Calculated properties

We ran r²SCAN on Sn_Si close to the Si₄O₅N₂–Si(001) interface (interface 2, depth 1.2 Å into a-Si₄O₅N₂, CN(N) = 1, CN(O) = 3) (remark: one site in one model; one charge is only metastable; includes a wider rearrangement of the stack; the same calculation in HSE06 missed its lab check) and found that its transition level above valence band of Si (0/-1) is 2.64 eV and its transition level above valence band of Si (0/-2) is 1.57 eV.
We ran G0W0@ωB97X-D3(BJ)//ωB97X-D3(BJ) on gaseous Al(vinyl)2 (name: divinylaluminium) (remark: not checked against measurements) and found that its binding energy of occupied level 1 (counted from the highest, with levels of like energy grouped) is 7.6 eV, its binding energy of occupied level 2 (counted from the highest, with levels of like energy grouped) is 10.1 eV, its binding energy of occupied level 3 (counted from the highest, with levels of like energy grouped) is 10.2 eV, its binding energy of occupied level 4 (counted from the highest, with levels of like energy grouped) is 10.4 eV, its binding energy of occupied level 5 (counted from the highest, with levels of like energy grouped) is 10.5 eV and its binding energy of occupied level 6 (counted from the highest, with levels of like energy grouped) is 12.0 eV.
When Sb replacing Hf (Sb_Hf) in hafnon (HfSiO₄) (M_tot = 0 μ_B at q = +1, M_tot = 1 μ_B at q = 0) is calculated with DD-r²SCAN (remark: one charge is never the lowest (negative U); such values missed their lab check), the emission width at 0 K (electron capture at charge +1) is 0.74 eV and the emission width at 0 K (hole capture at charge 0) is 0.66 eV.
When a (0001)-cut slab of B4 (wurtzite, P63mc) ZnO with 10 cationic layers and vacuum on both sides (2×2 supercell, 2 OH⁻ adsorbed on the positive surface and as many H⁺ on the negative surface per 36 Å² cell) is calculated with r²SCAN+rVV10 (remark: not checked against measurements), the change from the bulk in the spacing between cation layers 7 and 8 (counted from the polarization's positive face) is 0.2 %, the change from the bulk in the spacing between cation layers 8 and 9 (counted from the polarization's positive face) is 0.2 % and the change from the bulk in the spacing between cation layers 9 and 10 (counted from the polarization's positive face) is 0.5 %.
We ran PBEsol on HSE06 geometries on a defect pair of Mn replacing Ga and Sn replacing Ga (Mn_Ga–Sn_Ga) in hexagonal GaN (charge 0, spin 5/2, about C1 symmetry, nucleus: Ga with 4 N at 1.90 to 1.96 Å, 3.17 Å from the atom with the most spin, mean of 2 alike) (remark: the isotropic part lacks core polarization) and found that its isotropic ⁶⁹Ga hyperfine coupling a is 12.7 MHz and its axial ⁶⁹Ga hyperfine coupling b (A∥ = a + 2b) is 0.66 MHz.
We ran ωB97X-D3(BJ) on gaseous RuH(CH3O)(acac)2(CO) (acac: acetylacetonate) (remark: a species has a lower, rearranged form) and found that its dipole moment is 0.89 D.
We ran r²SCAN on HSE06 geometries on Ga on Hf's site next to La on Zr's site in HfZrO4 (Pc) (polar orthorhombic phase, Hf and Zr in alternate (001) planes, charge -1, spin 1/2, about C1 symmetry, nucleus: O with 2 Zr at 2.04 to 2.17 Å and 1 Hf at 2.13 Å, 2.58 Å from the atom with the most spin) (remark: this charge is never the stable one; in a test radical the isotropic part was over 25% off the all-electron value) and found that its isotropic ¹⁷O hyperfine coupling a is -10.2 MHz and its axial ¹⁷O hyperfine coupling b (A∥ = a + 2b) is -8.76 MHz.
We ran GGA-PBEsol on the band of the Hf-O stretch of O bonded to two Hf (mixed with the antisymmetric Hf-O stretch of O bonded to three Hf; skeletal bend at Hf bonded to Cl and four O; one mode per cell) at the reacting site after the step O-H* + (O)2HfCl2* → (O)3HfCl* + HCl (earlier: HfCl4 binds at O-H and loses Cl as HCl, then the grafted group loses Cl as HCl to another O-H; one surface proton had also moved) on hydroxylated m-HfO₂(001) with 7.6 bridging OH/nm² (in-plane cell area of 1.1 nm²) (remark: the product may have lower forms) and found that its mean length of the stretching bonds is 1.991 Å.